Simulation summary

- Cl6Cs2LiSc (space group Fm-3m, cubic): DFT (r2SCAN) (remark: doubtful) harmonic mean of the directional hole effective masses 1.527 m0
- Co3NiPd4 (space group Pmm2, orthorhombic), -0.5% axial strain in the [010] direction: HSE12s net magnetic moment μ 1.1 Bohr magnetons per atom
- FeGaMnW (space group P4_222, tetragonal): DFT-PBEsol density of electronic states g(E) within roughly 0.4 eV on either side of the Fermi level 0.608 states/eV per atom
- Sr2Al2Se5 (space group Ima2): PET-OMAD-S (machine-learned potential) frequency of the lowest Γ-point optical mode (negative values denote imaginary frequencies) 49.13 cm-1
- As2Cd2CsK (space group P3m1, trigonal): HSEsol theoretical direct gap Eg,dir 0.192 eV
- BaLa5S8 (space group I-4, tetragonal): r²SCAN+D4 atomic volume 25 Å^3/atom
- As2GaIn2P (space group I-4m2, tetragonal): DFT (LDA) (remark: without LO-TO splitting) highest optical phonon frequency at Γ 322 cm-1
- IrTi2 (space group Fd-3m, cubic), under biaxial strain of +2.4% in the (111) plane, other dimensions fixed: DFT (r2SCAN) theoretical VBM–CBM gap 0.0 eV